crystal	case	functional	remark	thermodynamically stable charge state with EF at the valence band maximum of amorphous InGaZnO₄ [e]	defect charge state with the Fermi level at the conduction band edge of amorphous InGaZnO₄ [e]
substitutional C on an O site near the amorphous SiO₂/amorphous InGaZnO₄ interface	distance from interface 1 into the amorphous SiO₂: 1.2 Å	TASK	one site in one model; shallow levels aren't counted; includes a wider rearrangement of the stack; its depth differs with its charge	6	-1